Calculated properties

We ran GAM on tetragonal RuNb₂ [P4/mmm] (remark: without LO-TO splitting) and found that its top optical phonon is 255 cm-1.

When tetragonal ordered MoGe₀.₅Si₁.₅ [P4mm] is calculated with DFT-PBEsol (remark: without LO-TO splitting), the top optical phonon is 427 cm-1.

When tetragonal tantalum tetratelluride (TaTe₄) [P4/mcc] ([110]–[001] shear strain: +1.12%) is calculated with DFT (r2SCAN) (remark: without LO-TO splitting), the top optical phonon is 177 cm-1.

When Zr2InN [R3m] is calculated with MACE-MPA-0 (machine-learned potential) (remark: without LO-TO splitting), the top optical phonon is 428 cm-1.